DFT results

r2SCAN+rVV10 predicts that YBaB12 (P4/mmm, no. 123) has a density ρ of 4.09 g cm⁻³, an E_compound − E_competing phases of 0 meV atom⁻¹, an E_coh of 6.37 eV/atom and a Fermi-level density of states of 0.07 per eV per atom.
r2SCAN+U+rVV10 predicts that MgCuO2 (Cmme, no. 67) has a density ρ of 5.32 g cm⁻³ and an E_compound − E_competing phases of 24 meV atom⁻¹.
r2SCAN+U+rVV10 predicts that Co3Li2O6 (P-3m1, no. 164) has a density ρ of 5.14 g cm⁻³ and an E_compound − E_competing phases of 70 meV atom⁻¹.
r2SCAN+rVV10 predicts that Nb2MoO8 (Cmcm) has a density ρ of 4.47 g cm⁻³, an E_compound − E_competing phases of 100 meV atom⁻¹ and an E_coh of 6.38 eV/atom.
r2SCAN+rVV10 predicts that gamma-indium(III) selenide (P61, no. 169) has a density ρ of 5.35 g cm⁻³, an E_compound − E_competing phases of -21 meV atom⁻¹ and an E_coh of 3.34 eV/atom. In the lab, In2Se3 (P63/mmc) shows a density of 5.67 g/cm³. In the lab, In2Se3 (phase not stated) shows a cohesive energy of 3.05 eV per atom (heats of formation).
r2SCAN+U predicts that Mo7Al8FeO24 (Cm, no. 8) has a density ρ of 4.64 g cm⁻³ and an E_compound − E_competing phases of 94 meV atom⁻¹.
r2SCAN+rVV10 gives AlGa7P8 (F-43m, no. 216) a density ρ of 3.93 g cm⁻³, an E_compound − E_competing phases of 2 meV atom⁻¹ and an E_coh of 3.87 eV/atom.
r2SCAN+rVV10 predicts that Zn3Pt (Pm-3m, no. 221) has a density ρ of 11.77 g cm⁻³, an E_compound − E_competing phases of 47 meV atom⁻¹, an E_coh of 3.19 eV/atom and a Fermi-level density of states of 0.26 per eV per atom.
r2SCAN gives Nb2TaBa2RbO10 (Cmcm, no. 63) a density ρ of 5.79 g cm⁻³ and an E_coh of 6.40 eV/atom.
r2SCAN+U+rVV10 gives FeBi2NaO6 (R3, no. 146) a density ρ of 7.39 g cm⁻³ and an E_compound − E_competing phases of 28 meV atom⁻¹.
r2SCAN predicts that Ga2Cu9Pd4Ir (Cmmm, no. 65) has a density ρ of 10.70 g cm⁻³, an E_compound − E_competing phases of 70 meV atom⁻¹, an E_coh of 4.19 eV/atom and a Fermi-level density of states of 0.31 per eV per atom.
r2SCAN predicts that AlRuFeNb (F-43m, no. 216) has a density ρ of 8.38 g cm⁻³, an E_compound − E_competing phases of 36 meV atom⁻¹ and an E_coh of 5.70 eV/atom.